Computed values

Formula	Space group	Method	Result	observed
Cs23Ca3GdNi4F48	Cm	r2SCAN+U	calculated density 4.35 g cm⁻³; E_compound − E_competing phases 29 meV per atom	-
Zn2InN	P3m1	r2SCAN	calculated density 6.15 g cm⁻³; E_compound − E_competing phases 245 meV per atom; atomization energy per atom 2.34 eV per atom; density of states at the Fermi level 0.44 per eV per atom	-
Ac4Ni4PtHf4Sn3Sb2F10	P3m1	HSE06	calculated density 9.48 g cm⁻³	-
CaAuSb	P63/mmc	r2SCAN+rVV10	calculated density 7.90 g cm⁻³; E_compound − E_competing phases 10 meV per atom; atomization energy per atom 3.84 eV per atom; density of states at the Fermi level 0.04 per eV per atom	-
GaZr2MoN5	P1	r2SCAN	calculated density 6.28 g cm⁻³; E_compound − E_competing phases 42 meV per atom; atomization energy per atom 6.05 eV per atom	-
FeSi2O6	C2/c	r2SCAN+U	calculated density 3.12 g cm⁻³; E_compound − E_competing phases 89 meV per atom	-
orthorhombic I	-	r2SCAN+rVV10	calculated density 5.14 g cm⁻³; E_compound − E_competing phases 1 meV per atom; atomization energy per atom 1.42 eV per atom	density 4.93 g/cm³ (I2 molecular solid, 298 K), cohesive energy 1.11 eV per atom (298 K)
HfTa2Sn3	C2/m	r2SCAN	calculated density 11.81 g cm⁻³; E_compound − E_competing phases -16 meV per atom; atomization energy per atom 5.53 eV per atom; density of states at the Fermi level 0.21 per eV per atom	-
Mg3Ga2N4	C2/m	r2SCAN	calculated density 4.41 g cm⁻³; atomization energy per atom 3.93 eV per atom	-
beta-LiAsSe2	-	r2SCAN	calculated density 4.37 g cm⁻³; E_compound − E_competing phases -14 meV per atom; atomization energy per atom 3.01 eV per atom	-
Fe3SnSi	P4/nmm	r2SCAN	calculated density 7.22 g cm⁻³; E_compound − E_competing phases 172 meV per atom; atomization energy per atom 4.39 eV per atom; density of states at the Fermi level 0.57 per eV per atom	-
LiMg2VNi2	I41/amd	r2SCAN	calculated density 4.11 g cm⁻³; E_compound − E_competing phases 55 meV per atom; atomization energy per atom 3.25 eV per atom; density of states at the Fermi level 0.45 per eV per atom	-
NiC	P-3m1	r2SCAN+rVV10	calculated density 6.24 g cm⁻³; E_compound − E_competing phases 41 meV per atom; atomization energy per atom 6.27 eV per atom; density of states at the Fermi level 0.56 per eV per atom	-
V2O5	Cm	r2SCAN+rVV10	calculated density 3.43 g cm⁻³; E_compound − E_competing phases 42 meV per atom; atomization energy per atom 5.88 eV per atom	V2O5 (Pmmn): density 3367 kg/m³ (298 K), cohesive energy 5.6292 eV per atom (0 K)
alpha-KrF2	-	r2SCAN+rVV10	calculated density 3.84 g cm⁻³; atomization energy per atom 0.75 eV per atom	KrF2 (solid): density 3.24 g/cm³ (tetragonal, calculated from lattice constants, X-ray)
Zr2(CN2)N2	Immm	r2SCAN	calculated density 3.92 g cm⁻³; E_compound − E_competing phases 21 meV per atom; atomization energy per atom 6.71 eV per atom	-